Within optB88-vdW, Zn4Ag4Ge [I4/mmm, tetragonal] is found to have a mean density of states in a window of roughly ±0.2 eV centred on E_F of 0.272 states/eV per atom.
CuAl2-type AgIn2 was studied in DFT-r2SCAN, where its room-temperature resistivity equals 14 μΩ-cm.